DFT results

| Crystal | Space group | System | Method | Remark | N↑ − N↓ summed over all O atoms [electrons] | N↑ − N↓ summed over all Ti atoms [electrons] |
|---|---|---|---|---|---|---|
| rutile TiO2 | P42/mnm | vacancy of Ti, charge -3, spin 1/2, about C1 symmetry | DD-PBE0 on HSE06 geometries | this charge is never the stable one | 1.07 | -0.07 |